Computed values

the 5-cation-layer free-standing (111) slab of cubic P4̄3m HfO₂ (after adsorption of 4 H₂O per 44 Å² on each of the two surfaces) was studied in r2SCAN+rVV10 (remark: not checked against measurements; the film left that phase as it relaxed, and what it became depends on the search; some molecules are loosely bound and turn easily; sensitive to the arrangement of H), where its magnitude of the vacuum-level offset between the two faces equals 0.57 eV.
Within LDA on r2SCAN+rVV10 geometries, a free-standing (110) film of 4 cation layers cut from non-polar orthorhombic (Pbcn) ZrO2 (indexed on a 5.0 × 5.6 × 5.2 Å cell, with 2 H2O taken up on each face per 39 Å² cell) (remark: not checked against measurements; the Pbcn crystal isn't quite a minimum; it may have no barrier to the lower form; sensitive to the arrangement of H; only metastable) is found to have a magnitude of the vacuum-level offset between the two faces of 0.00 eV.
a free-standing (111) film of 5 cation layers cut from monoclinic (P21/c) Hf0.5Zr0.5O2 (Hf and Zr in alternate planes, with 4 × (O replaced by NH) on each face per 49 Å² cell) was studied in r2SCAN+rVV10 (remark: not checked against measurements; sensitive to the arrangement of H), where its magnitude of the vacuum-level offset between the two faces equals 0.03 eV and its Δ(E_vac − E_VBM) relative to the bare film (bulk VBM, mean of the two faces) equals -1.63 eV.